tetragonal GeAlAsSe (110) surface in P4/mmm, 10.9 Å slab | PBE | ⟨dNN⟩ 2.594 Å | slab thickness d between the centres of the outermost atoms 8.389 Å | min. internuclear distance 2.554 Å
L12-ordered Fe3Pt (111) surface, 6.4 Å slab | PBEsol | ⟨dNN⟩ 2.570 Å | slab thickness d between the centres of the outermost atoms 4.291 Å | min. internuclear distance 2.552 Å
romarchite (SnO), freestanding sheet, 4 monolayers | rev-vdW-DF2 | ⟨dNN⟩ 2.245 Å | geometric thickness (center to center of the outermost atoms) 16.98 Å | average spacing between neighboring layers 4.879 Å
hexagonal CoPd (11-20) surface in P-6m2, 8.0 Å slab | PBEsol | ⟨dNN⟩ 2.420 Å | slab thickness d between the centres of the outermost atoms 6.840 Å | min. internuclear distance 2.307 Å
trigonal WSiGe (0001) surface in P3_212, 8.9 Å slab | PBEsol | ⟨dNN⟩ 2.499 Å | slab thickness d between the centres of the outermost atoms 7.115 Å | min. internuclear distance 2.416 Å
monoclinic NbWS2Se2 in Cm, freestanding sheet, 2 monolayers | PBE+D3(BJ) | ⟨dNN⟩ 2.463 Å | geometric thickness (center to center of the outermost atoms) 9.334 Å | average spacing between neighboring layers 6.059 Å
HfSnS2SeTe, freestanding sheet | PBE | ⟨dNN⟩ 2.628 Å | geometric thickness (center to center of the outermost atoms) 3.389 Å | lattice parameter a 7.558 Å | cell parameter along the b axis 7.611 Å | average bond length from Sn to its 6 closest atoms 2.775 Å | average bond length from Hf to its 6 closest atoms 2.684 Å
MnSnGe in P4/nmm, (100) surface, 6.5 Å film | PBE (remark: not the ground state) | ⟨dNN⟩ 2.574 Å | slab thickness d between the centres of the outermost atoms 4.831 Å | min. internuclear distance 2.414 Å